Simulation summary

a-In–Ga–Zn–O with cation ratio In:Ga:Zn = 1:2:1, O atom (bonded to 3 In and 1 Zn; 3.65 Å from the defect) at an O vacancy holding one H (charge +1; as H on metal; the missing O was bonded to 1 In, 1 Ga and 1 Zn; nearest metals Ga at 1.7 Å, Zn at 1.9 Å, In at 2.9 Å, Zn at 3.5 Å and Ga at 3.5 Å) by r2SCAN (remark: such values missed their lab check; a learned potential made the glass; includes a lasting rearrangement of the glass) => quadrupole coupling C_Q of ¹⁷O -2.76 MHz, field-gradient asymmetry η 0.25